r2SCAN meta-GGA run on Ru [P6_3/mmc], decohesion at a (0001) layer of cobalt atoms substituting for ruthenium, Γ_Co = 15.79 nm⁻² (1 per primitive 2D cell), cell charge q = 0, cleaved between atomic planes spaced by 2.13 Å (remark: this method missed its lab check) finished: change in the relaxed work of separation per Co atom (its segregation energy from the crystal to the new surface, negative if it embrittles) = -0.34 eV, relative change in the relaxed work of separation (from the pure crystal's) = -15.5 %